Calculated properties

HfZr2N3(010) slab [Immm], d_slab = 6.8 Å by PBEsol → mean distance to the closest neighbouring atom 2.199 Å, extent of the slab's atomic coordinates along the surface normal 4.722 Å, separation of the closest pair of atoms 2.120 Å
2H-gallium antimonide(10-10) slab, d_slab = 11.2 Å by PBEsol → ionization potential 4.5 eV; vs measured: GaSb (F-43m): ionisation energy 4.91 eV
Li5In4, (0001)-oriented film, ≈9-Å-thick layer, film plane {111} in the underlying cubic frame, outermost Li exchanged for Na by LDA → workfunction 2.4 eV
Ge6Si [P-1], Sb dopant on a Ge site (site 1 of 6), 1 in every 24 substituted by GFN1-xTB (tight binding) → calculated largest energy gap near the Fermi level 0.219 eV, calculated gap between the highest occupied and lowest unoccupied levels 0.000 eV
BP (boron phosphide), (110)-oriented film, ~10 Å thick, outermost P replaced by N by WC → conduction band minimum below the vacuum level 4.2 eV
Al2O3 [R-3], (11-20) surface, 7.2 Å film by HSE06@PBE → calculated VBM–CBM gap 5.3 eV; vs measured: bulk Al2O3 (phase not stated): band gap 8.8 eV (approximate)
rocksalt scandium mononitride(001) slab, d_slab = 6.8 Å by LAK (remark: doubtful: it includes the strain energy of another functional's geometry) → surface energy per unit area 1.3 J m⁻²
rutile zinc difluoride [P42/mnm], Ag dopant on a Zn site, 12.5% Ag doping, +1.6% biaxial strain in the (001) plane by PBE → net magnetic moment of the simulation cell (spin only) 1 μ_B, maximum site-projected spin moment 0.534 μ_B